r2SCAN predicts that Zr-site Cu in amorphous Zr$_{61}$Ni$_{39}$ (mean of the per-site values) (remark: not checked against measurements; a learned potential made the glass; only 1 site gave a value; sites were chosen for an easy hop of the host's atom) has an activation barrier for a jump into an adjacent vacant Zr site of 0.87 eV.

PBEsol on r2SCAN geometries predicts that Zr-site Au in amorphous Zr$_{61}$Ni$_{39}$ (mean of the per-site values) (remark: not checked against measurements; a learned potential made the glass; only 1 site gave a value; sites were chosen for an easy hop of the host's atom) has an activation barrier for a jump into an adjacent vacant Zr site of 1.72 eV.